Computed values

Compound; Symmetry; System; Functional; Nearest-neighbor distance of Ta at the dislocation core [Å]; net charge of Ta at the dislocation core from Löwdin population analysis [e]; Distance of the lowest-energy site from the dislocation core centre [Å]; Voronoi excess volume of its most favourable core site before segregation [%]
W; Im-3m; Ta on W's site at the 1/2⟨111⟩ 71° mixed dislocation, Burgers vector 1/2⟨111⟩, line along ⟨111⟩, glide plane (110), one defect per 8.2 Å of line; PBEsol; 2.73; 0.11; 2.4; 13.0